Si-O bond breaking by H$_3$PO$_4$(aq) in SiO$_2$ modeled as a SiF$_3$-OSiH$_3$ cluster (no additional explicit H2O molecules, 1 mol/L etchant, associative route) was studied in LC-ωPBE-D3(BJ)/SMD//B3LYP-D4 (remark: this method missed its lab check), where its Gibbs free energy of the reactant complex relative to the separated reactants at 25 °C equals 24.0 kJ/mol, its Gibbs energy of activation Δ‡G for TS1 measured from the isolated reactants (formation of the Si-O bond, 25 °C) equals 28.4 kJ/mol, its G(first intermediate, adduct) − G(separated reactants) at 25 °C equals 20.1 kJ/mol, its ΔG of the second intermediate vs. separated reactants (adduct, 25 °C) equals 43.2 kJ/mol, its ΔG(separated reactants → Si-O cleavage TS3) at 25 °C equals 58.3 kJ/mol and its product-complex free energy at 25 °C, referenced to the free reactants equals 40.7 kJ/mol.